{"compound": "K4SbTaO6", "space_group": "P3", "system": "-4.5% strain applied along the [0001] axis", "method": "GGA-PBE", "remark": "without LO-TO splitting", "top optical phonon [cm-1]": 766}
{"compound": "ordered HgAl1.5In0.5Se4", "space_group": "C2", "method": "GGA-PBEsol", "lattice constant a [Å]": 8.109, "lattice constant b [Å]": 11.04, "lattice constant c [Å]": 8.112, "density [g/cm³]": 5.617, "mean distance to the nearest neighbour [Å]": 2.458, "β of the conventional cell [°]": 90.00}
{"compound": "ordered TiTe0.25S0.75", "space_group": "P-6m2", "method": "r²SCAN", "density of states within about 0.2 eV of the Fermi level [states/eV per atom]": 0.597}
{"compound": "CuNb", "space_group": "Cmcm", "method": "AM05", "energy of formation [eV/atom]": 0.1}
{"compound": "Ge4Si3", "space_group": "R3m", "method": "GGA-PBEsol", "volume [Å³/atom]": 21}
{"compound": "ordered PbZr0.5Hf0.5O3", "space_group": "P4/mmm", "method": "GGA-PBE", "theoretical smallest direct gap [eV]": 2.388}
{"compound": "CoCu", "space_group": "P-6m2", "system": "+2% uniaxial strain along [11-20], other dimensions held", "method": "r²SCAN", "net moment [μB/atom]": 0.9}
{"compound": "GaAl3N4", "space_group": "P-4m2", "method": "PBEsol+D3", "volume [Å³/atom]": 11}